Calculated properties

Crystal	System	Functional	Remark	Result
adsorbate-free Rh (111) facet	C atom (in C2H5Zn; bonded to 3 H and C) of the adsorbed product of the step ZnEt2 → ZnEt* + Et*, coverage 1.01 per nm²	r2SCAN ΔSCF on r2SCAN+rVV10 geometries	its lab check passed, but had no case like this; the product may have lower forms	carbon 1s electron binding energy below the Fermi level after calibration against a single experimental peak 283.98 eV
p(2×2) asymmetric-dimer reconstruction of clean Si(100)	C atom (in CH3; bonded to 3 H, and to Si of the surface) of reacted Pt(MeCp)Me3 (split into C8H13Pt (on Si) and CH3 (on Si)), coverage 0.85 per nm²	HSE06 ΔSCF on r2SCAN+rVV10 geometries	its lab check passed, but had no case like this; other products may be lower	carbon 1s ionisation energy referred to the adsorbate-free surface's vacuum level after calibration against a single measured line 289.09 eV
hydroxyl-terminated α-Al$_{2}$O$_{3}$(0001) at a bridging OH coverage of 15.3 nm⁻²	C atom (bonded to 3 H and Al) of intact adsorbed AlMeCl2, coverage 0.73 per nm²	HSE06 ΔSCF on r2SCAN+rVV10 geometries	its lab check passed, but had no case like this	carbon 1s ionisation energy referred to the adsorbate-free surface's vacuum level after calibration against a single measured line 287.79 eV
hydroxylated monoclinic HfO2(-111), with 2.3 terminal OH and 2.3 bridging OH per nm²	C atom (bonded to 2 O and C) of intact adsorbed acetic acid, coverage 0.76 per nm²	HSE06 ΔSCF on r2SCAN+rVV10 geometries	its lab check passed, but had no case like this; at best metastable, as a reacted form is lower; less sure, as electrons probably drifted into a level that the hole pulls down	carbon 1s ionisation energy referred to the adsorbate-free surface's vacuum level after calibration against a single measured line 294.66 eV
bare, unpassivated NiSi(010) (space group No. 62, Pnma setting, b shortest)	C atom (bonded to 2 C and N; one of 2 alike) of intact adsorbed benzotriazole, coverage 0.89 per nm²	r2SCAN ΔSCF on r2SCAN+rVV10 geometries	its lab check passed, but had no case like this; the thin slab distorts; the surface is metastable, as it has a lower form	carbon 1s electron binding energy below the Fermi level after calibration against a single experimental peak 285.53 eV
bare Ir(111)	C atom (bonded to O and W, and to Ir of the surface; one of 2 alike) of intact adsorbed W(CO)6, coverage 0.98 per nm²	RPBE ΔSCF on r2SCAN+rVV10 geometries	its lab check passed, but had no case like this; at best metastable, as a reacted form is lower	carbon 1s electron binding energy below the Fermi level after calibration against a single experimental peak 285.36 eV
α-cristobalite SiO$_{2}$ (101) with a trimethylsiloxy grafting density of 2.4 nm⁻² and a surface OH density of 2.4 nm⁻²	C atom (in C6H10; bonded to 2 C, and to C of the surface) of reacted 3-hexyne (turned into C7H13 (with CH3 from the slab, on Si)), coverage 0.61 per nm²	HSE06 ΔSCF on r2SCAN+rVV10 geometries	its lab check passed, but had no case like this; one of several forms of this termination; other products may be lower	carbon 1s ionisation energy referred to the adsorbate-free surface's vacuum level after calibration against a single measured line 289.15 eV
Ru(0001), with a quarter layer of O in hcp hollows (2×2)	C atom (bonded to 3 H and Si; C-Si 1.86 Å; one of 2 alike) of intact adsorbed SiMe3(NEt2), coverage 0.99 per nm²	PBEsol ΔSCF on r2SCAN+rVV10 geometries	its lab check passed, but had no case like this; the hole is probably overscreened in this small cell	carbon 1s electron binding energy below the Fermi level after calibration against a single experimental peak 284.24 eV
gaseous (tert-butyl)phosphine (PH2(tBu))	C atom (bonded to 3 C and P), isolated molecule	HSE06 ΔSCF on r2SCAN+rVV10 geometries	-	E$_{B}$(C 1s) (E$_{vac}$ = 0, calibrated to one experimental line) 290.82 eV; E$_{B}$(C 1s) − E$_{B}$(C 1s of C bonded to 4 H in gas-phase CH$_{4}$) -0.02 eV
a-InGaZnO$_{4}$ functionalized with OH at 6.9 groups/nm²	C atom (in C11H24N3Zr; bonded to H, 2 C and Zr; one of 5 alike) of reacted ZrCp(NMe2)3 (turned into C11H24N3Zr (with H from the slab, on Ga and O)), coverage 0.86 per nm²	HSE06 ΔSCF on r2SCAN+rVV10 geometries	its lab check passed, but had no case like this; one small patch, and a learned potential made the glass; the surface is metastable, as it has a lower form; other products may be lower	carbon 1s ionisation energy referred to the adsorbate-free surface's vacuum level after calibration against a single measured line 289.97 eV
(0001) face of beta-Si$_{3}$N$_{4}$ bearing 6.0 NH$_{2}$ and 6.0 NH species per square nanometre	C atom (in C9H17HfN2; bonded to H, 2 C and Hf; one of 5 alike) of the adsorbed product of the step N-H* + HfCp(NMe2)3 → N-Hf(C5H5)(NMe2)2* + HNMe2, coverage 0.67 per nm²	HSE06 ΔSCF on r2SCAN+rVV10 geometries	its lab check passed, but had no case like this; the product may have lower forms	carbon 1s ionisation energy referred to the adsorbate-free surface's vacuum level after calibration against a single measured line 289.08 eV
bare Mo(110)	C atom (bonded to 3 H and C; one of 2 alike) of intact adsorbed Ru(EtCp)2, coverage 0.89 per nm²	RPBE ΔSCF on r2SCAN+rVV10 geometries	its lab check passed, but had no case like this; partly dissociated, with a bond stretched by over 18%	carbon 1s electron binding energy below the Fermi level after calibration against a single experimental peak 284.65 eV
Si$_{0.5}$Ge$_{0.5}$(100)-(2×1):H with one H per dimer atom	C atom (in C2H6Al; bonded to 3 H and Al; one of 2 alike) of reacted AlMe3 (split into C2H6Al (on Ge) and CH3 (on Si)), coverage 0.82 per nm²	r2SCAN ΔSCF on r2SCAN+rVV10 geometries	its lab check passed, but had no case like this; one random arrangement of the alloy; other products may be lower	carbon 1s ionisation energy referred to the adsorbate-free surface's vacuum level after calibration against a single measured line 288.11 eV
adsorbate-free Cu (111) facet	C atom (bonded to H and 2 C; one of 3 alike) of intact adsorbed pyridine, coverage 1.14 per nm²	PBEsol ΔSCF on r2SCAN+rVV10 geometries	its lab check passed, but had no case like this; a charge-transfer final state, so the main line may lie higher	carbon 1s electron binding energy below the Fermi level after calibration against a single experimental peak 285.03 eV
bare (100) face of TiN	C atom (in C2H6N; bonded to 3 H and N; one of 2 alike) of the adsorbed product of the step Hf(NMe2)4 → Hf(NMe2)3* + NMe2*, coverage 0.86 per nm²	PBEsol ΔSCF on r2SCAN+rVV10 geometries	its lab check passed, but had no case like this; the program warned about the relaxation's electronic state; the product may have lower forms; the hole is probably overscreened in this small cell	carbon 1s electron binding energy below the Fermi level after calibration against a single experimental peak 286.03 eV
pristine C54 TiSi$_{2}$(001)	C atom (in C8H21N2Si; bonded to N and 3 C; one of 2 alike) of reacted SiH2(NHtBu)2 (split into C8H21N2Si (on Si and Ti) and H (on Si)), coverage 0.64 per nm²	r2SCAN ΔSCF on r2SCAN+rVV10 geometries	its lab check passed, but had no case like this; the thin slab distorts; the surface is metastable, as it has a lower form; other products may be lower; the hole is probably overscreened in this small cell	carbon 1s electron binding energy below the Fermi level after calibration against a single experimental peak 286.84 eV
gaseous 1-ethylcyclopentadiene (EtCpH)	C atom (bonded to 2 H and 2 C; C-C 1.50 Å), isolated molecule	HSE06 ΔSCF on r2SCAN+rVV10 geometries	-	E$_{B}$(C 1s) (E$_{vac}$ = 0, calibrated to one experimental line) 290.69 eV; E$_{B}$(C 1s) − E$_{B}$(C 1s of C bonded to 4 H in gas-phase CH$_{4}$) -0.15 eV
bare NiAl(110)	C atom (bonded to 3 H and Al; one of 2 alike) of intact adsorbed AlMe2Cl, coverage 1.08 per nm²	r2SCAN ΔSCF on r2SCAN+rVV10 geometries	its lab check passed, but had no case like this	carbon 1s electron binding energy below the Fermi level after calibration against a single experimental peak 282.81 eV
adsorbate-free W (110) facet	C atom (in C8H8O2Ru; bonded to O and Ru, and to 3 W of the surface; one of 2 alike) of reacted tricarbonyl(1,3-cyclohexadiene)ruthenium (split into C8H8O2Ru (on W) and CO (on W)), coverage 0.88 per nm²	r2SCAN ΔSCF on r2SCAN+rVV10 geometries	its lab check passed, but had no case like this; other products may be lower	carbon 1s electron binding energy below the Fermi level after calibration against a single experimental peak 284.53 eV
bare (10$\bar{1}$0) face of GaN	C atom (in C3H9Si; bonded to 3 H and Si; C-Si 1.86 Å; one of 2 alike) of the adsorbed product of the step SiMe3(NMe2) → SiMe3* + NMe2*, coverage 1.01 per nm²	HSE06 ΔSCF on r2SCAN+rVV10 geometries	its lab check passed, but had no case like this; the product may have lower forms	carbon 1s ionisation energy referred to the adsorbate-free surface's vacuum level after calibration against a single measured line 288.60 eV
gaseous methoxo(methyl)bis(methylcyclopentadienyl)zirconium (Zr(MeCp)2Me(OMe))	C atom (bonded to 3 H and C; one of 2 alike), isolated molecule	PBEsol ΔSCF on r2SCAN+rVV10 geometries	its lab check passed, but lacked some of these elements	E$_{B}$(C 1s) (E$_{vac}$ = 0, calibrated to one experimental line) 290.45 eV; E$_{B}$(C 1s) − E$_{B}$(C 1s of C bonded to 4 H in gas-phase CH$_{4}$) -0.39 eV